DFT results

PBEsol run on low-cristobalite SiO2(101) (single-silanol coverage: 4.9 nm⁻²), band of the Si-O stretch of OH bonded to Hf and Si (mixed with the motion of the slab's own bonds; one mode per cell) at the reacting site after the step O-HfCl3* + N2H4 → O-HfCl2(NHNH2)* + HCl (earlier: HfCl4 binds at O-H and loses Cl as HCl), A_cell = 1.6 nm² (remark: not checked against measurements; the product may have lower forms) finished: IR intensity per cell from the dynamic dipole normal to the surface = 61 km/mol
ωB97M-V/C-PCM//B3LYP-D4 run on cleavage of the Zn–O bond in the Zn(OH)(H2O)2–OSn(OH)3 cluster (a model of In, Ga, Zn or Sn oxide, e.g. IGZO or ITO) by aqueous HF2⁻, plus 3 explicit H2O, etchant conc. 1 M, route beginning with attachment of the incoming group to the metal (remark: this method missed its lab check; includes the metal's uptake of water; the metal may hold too few waters; forms with a further bridge, which can be much lower, were left out) finished: ΔG of the product complex vs. separated reactants (25 °C) = -110.6 kJ/mol
ωB97X-D3(BJ) run on gaseous RuBr3⁻, quintet, anion of: ruthenium tribromide finished: Ru partial atomic charge (Hirshfeld) = 0.25 e, Hirshfeld partial charge on each bromine atom = -0.42 e, Hirshfeld atomic spin population of ruthenium = 3.26, Hirshfeld spin population per Br atom = 0.25
transition-state theory on ωB97M(2)//ωB97M-V run on the gas-phase reaction BH2(vinyl) → BH3 + C2H2 (remark: not checked against measurements; the saddle lies below the separated products) finished: log10 of the high-pressure-limit rate constant in s⁻¹ at 200 °C = -6.6, log10 of the high-pressure-limit rate constant in s⁻¹ at 300 °C = -3.1, log10 of the high-pressure-limit rate constant in s⁻¹ at 400 °C = -0.7
HSE06 run on GaN (wurtzite), Sc content 25% of all cation sites, Sc in alternate (0001) layers only, fully relaxed Ga36Sc12N48 supercell finished: lattice parameter a = 3.270 Å, c = 5.223 Å
r²SCAN+rVV10 run on ZrO2(-111) in the monoclinic phase, hydroxylated with 4.5 bridge-site OH per nm², etch step *Zr + *OH + HI(g) → *Zr-I + H2O(g) (HI turning OH into H2O), A = 1.33 nm² per surface cell finished: Zr-I distance in the product between the atoms that were meant to bond = 3.61 Å
HISS run on InGaZnO4 (P2/m), W on In's site next to interstitial H, with its cations ordered, on the In site with 6 O neighbours at a mean 2.19 Å, net spin 1 μB at charge +3 and 2 μB at charge +2 (remark: the pair isn't bound at some charges; from an extrapolated curve; such barriers missed their lab check, and real ones can be far lower) finished: classical electron trapping barrier from configuration-coordinate potential energy curves, defect charge +3 before capture = 0.01 eV, classical barrier for hole capture at charge state +2 (configuration-coordinate diagram) = 0.87 eV
r²SCAN+rVV10//rev-vdW-DF2 run on CHC(CH)NCH* → CHCCH* + HCN* on Si-terminated CoSi2(111) (remark: not checked against measurements) finished: reaction energy relative to isolated adsorbed species, without coadsorbate interactions = -0.02 eV
rev-vdW-DF2 run on reaction CH3CH(CH3)NCHCNC(CH2)CH3(a) → CH3CH(CH2)NCHCNC(CH2)CH3(a) + H(a) on δ-Ni2Si(100), Ni termination, b < a < c axis convention (remark: not checked against measurements) finished: reaction energy relative to isolated adsorbed species, without coadsorbate interactions = 0.44 eV
r²SCAN+rVV10 run on monoclinic ZrO2, space group P21/c, with Y on 3.12% and Ta on 3.12% of cation sites, zero stress, one Zr30YTaO64 special quasirandom structure (SQS) (remark: not checked against measurements) finished: energy relative to the polar o-phase (Pca2_1) = -31.6 meV per formula unit
r²SCAN+rVV10 run on NiAl(110) with 4.3 chlorine atoms per square nanometre on the terrace, etch step *AlCl + *Cl → AlCl2(g) (the Al is an adatom, and takes Cl from the terrace), A = 0.92 nm² per surface cell (remark: not checked against measurements; a higher saddle may lie on the way) finished: barrier height = 0.13 eV, activation energy of the reverse reaction, measured from the adsorbed products = 0.51 eV
LAK on r²SCAN geometries run on amorphous In-Ga-O with In:Ga = 1:5, O atom (bonded to 3 Ga; to 1 In and 2 Ga without the defect; 2.67 Å from the defect) at an O vacancy holding one H (charge -1; as H on metal; the missing O was bonded to 3 Ga; nearest metals Ga at 1.8 Å, Ga at 1.9 Å, Ga at 2.2 Å, Ga at 3.3 Å and Ga at 3.9 Å) (remark: such values missed their lab check; a learned potential made the glass; metals trap two of the electrons, and in HSE06 such forms are almost never as stable as charge +1) finished: C_Q(¹⁷O) = 5.06 MHz
harmonic transition-state theory on rev-vdW-DF2 run on elementary step MoCl5* → MoCl4* + Cl* on the Si termination of Mo3Si(110) at 5.2 nm⁻² I precoverage, lateral cell area: 1.35 nm² (remark: this method missed its lab check on clean surfaces' barriers; an adsorbed state may be short-lived; may be too fast, as any rise to the separated fragments isn't counted) finished: 200 °C forward rate constant, log10(k/s⁻¹) = 8.3, 300 °C forward rate constant, log10(k/s⁻¹) = 9.1, 400 °C forward rate constant, log10(k/s⁻¹) = 9.7
harmonic transition-state theory on RPBE//rev-vdW-DF2 run on elementary step NH3* → NH2* + H* on NH-covered Ru(0001) with 9.8 preadsorbed NH per nm², lateral cell area: 1.02 nm² (remark: the layer rearranges into a higher form than its reference, and a lower one may exist; the reactant is unbound in this method, so this means little) finished: 200 °C forward rate constant, log10(k/s⁻¹) = 1.5, 300 °C forward rate constant, log10(k/s⁻¹) = 3.5, 400 °C forward rate constant, log10(k/s⁻¹) = 5.0
RPBE on rescaled r²SCAN geometries run on excess oxygen atom in a-Ta75Si25, averaged over supercells, no ZPE correction (remark: not checked against measurements; for H in metallic glasses such barriers are mostly above the measured ones; a learned potential made the glass) finished: per-atom permeation barrier with respect to gaseous triplet O2 = -1.51 eV
r2SCAN run on orthorhombic HfO2 (space group Pbca, antipolar), coherent with the (011) plane of the polar phase at +1% biaxial strain, in its own most stable orientation (remark: not checked against measurements) finished: ΔE relative to the polar Pca2_1 film = -9.3 meV per formula unit
HSE06 run on diamond cubic Si, tantalum interstitial, M_tot = 2 μ_B at q = +1, M_tot = 1 μ_B at q = 0 (remark: the spin is unsure; such values missed their lab check) finished: emission linewidth at 0 K for electron capture by the +1 charge state = 0.10 eV, PL FWHM (0 K, hole capture, initial charge 0) = 0.10 eV
RPBE//rev-vdW-DF2 run on reaction Rh(acac)(CO)2* + O* → Rh(CH3C(O)CHC(CH2)O)(CO)2* + OH* on Rh(211), acac: acetylacetonate finished: activation energy E_a (reference: reactants adsorbed separately) = 1.60 eV
collision-limit rate theory on PW6B95-D3(BJ)//ωB97X-D3(BJ) run on the gas-phase ligand exchange TiBr4 + Al(CH3)2Cl → TiBr3Cl + Al(CH3)2Br (remark: not checked against measurements; no saddle was found, and the real rate may be far lower) finished: common logarithm of an upper bound on the second-order rate coefficient in cm³ molecule⁻¹ s⁻¹ at 100 °C in the infinite-pressure limit = -9.8, common logarithm of an upper bound on the second-order rate coefficient in cm³ molecule⁻¹ s⁻¹ at 200 °C in the infinite-pressure limit = -9.7, common logarithm of an upper bound on the second-order rate coefficient in cm³ molecule⁻¹ s⁻¹ at 300 °C in the infinite-pressure limit = -9.6, common logarithm of an upper bound on the second-order rate coefficient in cm³ molecule⁻¹ s⁻¹ at 400 °C in the infinite-pressure limit = -9.6
r2SCAN run on Sn at the fcc Ir Σ5 (210)[001] symmetric tilt GB, substitutional at the most compressed Ir site, one solute per 0.83 nm² (remark: this method missed its lab check) finished: E_seg relative to a substitutional site in bulk Ir (negative if bound) = -0.01 eV
PBEsol + Kubo-Greenwood run on TaC (Fm-3m), randomly placed Ta vacancies, 2.9 per 100 lattice sites, or 6% of the Ta sites, atoms at rest, averaged over directions (remark: not checked against measurements) finished: electrical resistivity in the T → 0 limit = 34.4 uOhm cm, residual resistivity per unit defect concentration = 12 μΩ cm per % of sites
rev-vdW-DF2 run on HCOOH(ads) → HCOO(ads) + H(ads) on Mo(110) at a F precoverage of 10.7 nm⁻², lateral cell area: 1.12 nm² (remark: this method missed its lab check on clean surfaces' barriers; the layer has a lower arrangement that the search missed; the barrier may be too high, as the path starts above the reactants' lowest state; any barrier to entering the layer is left out) finished: transition-state energy referenced to the vapour-phase reactant = -0.58 eV
B3LYP-D4/C-PCM run on the second transition state in the aqueous cleavage of the Si-N bond of Si(NH2)3-NHSi(OH)3 (a cluster model of silicon nitride) by H3PO4, 3 further explicit waters, etchant at 1 mol/L, associative path; at this point: H transfer finished: Si–N(leaving group) distance = 1.821 Å, magnitude of the imaginary wavenumber = 979 cm^-1
LAK on r²SCAN geometries run on amorphous In-Ga-O with In:Ga = 3:1, In atom (bonded to 5 O at 2.08 to 2.17 Å), defect-free, melt-quenched sample 4 (remark: such values missed their lab check, which had only other elements; a learned potential made the glass) finished: nuclear quadrupole interaction constant C_Q(¹¹⁵In) = 186 MHz